formula & space group & system & functional & min. optical phonon freq. at Γ (imag. as negative) [cm-1] \\
\hline
tetragonal Cu2 Ga1 Mg1 & No. 123 & strained +2.4% in shear between [100] and [001] & HSE06 hybrid DFT & 77.41 \\
tetragonal Fe1 Mn1 Zn4 & No. 123 & uniaxial strain ∥ [100]: +1.6%, transverse dimensions constant & r2SCAN meta-GGA & 83.74 \\